Simulation summary

crystal & symmetry & system & lab value & theory & remark & result \\
\hline
YHfC2 & R-3m & - & - & GGA-PBE & - & DOS at E$_F$ 0.483 states/eV per atom; average electron speed at the Fermi level 5.971 10⁵ m/s \\
Sr$_2$SnPbO$_6$ & P4/mmm & - & - & SCAN & doubtful & density of states N(E) averaged over approximately E$_F$ ± 0.2 eV 0.023 states/eV per atom \\
alpha-beryllium chloride & - & - & - & DFT-LDA & - & average electron effective mass 0.37 m0 \\
PTeSbSe$_2$ & - & 2D form, same cell size and shape as PTeAsSe$_2$ & - & rev-vdW-DF2 & doubtful & ionization potential 4.74 eV \\
PbGe & F$\bar{4}$3m & +2.25% biaxial (110) strain at constant perpendicular cell length & - & DFT-LDA & - & density of states N(E) averaged over approximately E$_F$ ± 0.2 eV 0.213 states/eV per atom; average electron speed at the Fermi level 7.455 10⁵ m/s \\
K$_2$NaMn$_2$F$_7$ & I4/mmm & - & - & PBE+U & - & magnetization M 0.00 μ_B/atom \\
Li$_2$AsTaO$_6$ & R3 & - & - & GGA-PBEsol & - & theoretical direct band gap 2.966 eV \\
Cs$_2$TlNiF$_6$ & Fm$\bar{3}$m & at p = 10 GPa & - & DFT-LDA & - & unit-cell edge length a 8.368 Å; volumetric mass density 7.286 g/cc; average distance from each atom to its closest neighbor 2.133 Å; shortest bond length from Ni to its first coordination sphere 1.869 Å; longest Ni bond length in the first coordination shell 1.869 Å; (V − V$_0$)/V$_0$ -11.21 % \\
wurtzite aluminum nitride & P6$_3$mc & +3.6% strain along [11$\bar{2}$0], no Poisson relaxation & unstrained AlN (P63mc): static permittivity = 8.9 & GGA-PBE & - & static dielectric constant κ 9.2 \\
YScAlN$_3$ & P3m1 & - & - & PET-OMat-S (machine-learned potential) & - & G$_{Hill}$ 105.5 GPa; Young's modulus (Voigt–Reuss–Hill average) 266.0 GPa; elastic constant C$_{11}$ 341.6 GPa; elastic constant C$_{12}$ 127.6 GPa; elastic constant C$_{13}$ 82.56 GPa; elastic constant C$_{33}$ 401.1 GPa \\
SnSi$_4$ & Cm & (001) in-plane biaxial strain of -2.4% & - & HSEsol & - & theoretical direct band gap 1.037 eV \\
NiRu$_2$Co & P$\bar{6}$m2 & - & - & MACE-MPA-0 (machine-learned potential) & - & cell volume per atom 12.5 Å³ per atom \\
Nb2O8TiW & Pm, monoclinic & +1% strain along [001], no Poisson relaxation & - & PET-OMat-S (machine-learned potential) & - & E$_{strained}$ − E$_{unstrained}$ 1.053 meV atom⁻¹; stress along the uniaxial loading direction (positive for tension) 2.824 GPa \\
Cd$_2$SeTe & R3m & (0001) in-plane biaxial strain of -1% & - & GGA-PBE & - & unit-cell edge length a 4.488 Å; cell length c 22.38 Å; volumetric mass density 5.507 g/cc; average distance from each atom to its closest neighbor 2.721 Å; shortest bond length from Te to its first coordination sphere 2.812 Å; longest Te bond length in the first coordination shell 2.859 Å \\
Co2Ni6Si3Ge & P3m1 & at 5 GPa & - & GGA-PBEsol & - & (V − V$_0$)/V$_0$ -2.102 % \\
CSi$_3$ & P$\bar{4}$m2 & sheared by +6.75% between the [100] and [001] axes & - & GGA-PBEsol & doubtful: it includes the strain energy of another functional's geometry & E$_{strained}$ − E$_{unstrained}$ 22.47 meV atom⁻¹ \\
Ge9Si7 & Cm & - & - & r²SCAN & - & theoretical direct band gap 0.708 eV \\
NiTiCl$_6$ & R3 & (0001) in-plane biaxial strain of +3% & - & rev-vdW-DF2 & - & magnetization M 0.25 μ_B/atom \\
Li4SrSe2Br2 & P4/mmm & +0.75% uniaxial strain along [110] & - & GGA-PBE & - & strain averaged over the two transverse directions -0.180 % \\
BaAl$_2$TiO$_6$ & P4/mmm & same cell size and shape as BaAl$_2$HfO$_6$ & - & rSCAN & - & hole eff. mass (directional harmonic avg.) 1.871 m0 \\
YIn$_2$Cu$_3$O$_6$ & C2/m & uniaxial [001] strain of -1.2% & - & GGA-PBEsol & - & longest In bond length in the first coordination shell 2.194 Å; strain averaged over the two transverse directions 0.541 % \\
Rb$_4$Mn$_3$O$_6$ & P$\bar{1}$ & - & - & PBE+U & - & magnetization M 0.00 μ_B/atom \\
ScYO$_3$ & P3m1 & - & ScYO3 (amorphous): band gap = 6.0 eV (film) & GGA-PBEsol & - & theoretical bandgap 3.62 eV \\
NaRbNbSe$_2$ & P3m1 & - & - & PET-OMat-S (machine-learned potential) & - & compression modulus 22 GPa \\